First-principles data

Task: estimate the HSE06+D3(BJ) result for Ti2NbSnS8 (P2/m).
Answer: calculated bandgap 0.00 eV

Q: What does MACE-MPA-0 (machine-learned potential) give for InSbSe2 (C2/c)?
A: The formation energy is -0.23 eV atom⁻¹.

Task: estimate the LMBJ result for ScAgHfS4 (Imma).
Answer: calculated minimum direct band gap 1.420 eV

Task: estimate the HSE06 result for Ti3Ag2 (I4/mmm).
Answer: formation energy 0.05 eV atom⁻¹

Q: What does LDA give for Ni5InSn2 (R3m) (at p = 2 GPa)?
A: The calculated bandgap is 0.00 eV.

Q: What does optPBE-vdW give for CoPdSn6 (R-3)?
A: The electronic density of states near the Fermi level (within about 0.2 eV) is 0.675 states/eV per atom.

Q: What does r2SCAN give for Ir3GaGe2 (P6/mmm)?
A: The calculated bandgap is 0.00 eV.

Task: estimate the PBEsol result for RuCuP (F-43m) (using the RuPtP cell parameters).
Answer: bulk modulus B 147 GPa